{"compound": "Fe₃C₂ (iron carbide)", "space_group": "I4/mmm, No. 139", "system": "+1.5% equibiaxial strain in (001)", "method": "MACE-MPA-0 (machine-learned potential)", "elastic strain energy [meV/atom]": 4.107, "direction-averaged in-plane stress σ_ip (positive for tension) [GPa]": 4.668}
{"compound": "Pb₂Hg₂SeTe₃", "space_group": "Cm, No. 8", "system": "uniaxial strain ∥ [010]: +1.2%", "method": "HSE06@PBE", "calculated electronic band gap [eV]": 1.12}